First-principles data

Calculations on Zr4Ru5Sn [P4/mmm] with DFT-r2SCAN yield a resistivity times mean free path along worst axis of 308 ×10⁻¹⁶ Ω m².
With DFT-r2SCAN, we obtain for Ca<sub>2</sub>Cs<sub>3</sub>F<sub>9</sub>Rb [P-3m1, #164] a resistivity times mean free path along worst axis of 99.9 ×10⁻¹⁶ Ω m² and a spin polarisation of current of -100 %.
With r2SCAN+rVV10, we obtain for FrPtSb [P2<sub>1</sub>/c, #14] a resistivity times mean free path along worst axis of 188 ×10⁻¹⁶ Ω m².
Calculations on Fe<sub>3</sub>V<sub>2</sub>Zn<sub>2</sub> [Cmmm, #65] with DFT-r2SCAN yield a resistivity times mean free path along worst axis of 72.9 ×10⁻¹⁶ Ω m².
Calculations on Ca<sub>2</sub>Mg [I4/mmm, #139] with DFT-r2SCAN yield a resistivity times mean free path along worst axis of 13.4 ×10⁻¹⁶ Ω m².
With DFT-r2SCAN, we obtain for La4ZnAl [C2/m] a resistivity times mean free path along worst axis of 25.9 ×10⁻¹⁶ Ω m² and a spin polarisation of current of 13 %.
With DFT-r2SCAN, we obtain for AlFe<sub>2</sub> [Pnma, #62] a resistivity times mean free path along worst axis of 13.4 ×10⁻¹⁶ Ω m² and a spin polarisation of current of 65 %.
Calculations on GeNiSiZr<sub>2</sub> [C2/m, #12] with DFT-r2SCAN yield a resistivity times mean free path along worst axis of 22.6 ×10⁻¹⁶ Ω m².